* La2O3 (space group P-3m1), migration of the Ge interstitial, hexagonal, q = +4: HSE06 (remark: The lowest form's or the saddle's largest moves, in the smaller cell and then in HSE06, add up to over 0.8 Å, so HSE06's value is less sure) (0 0 1) in-plane migration barrier 1.47 eV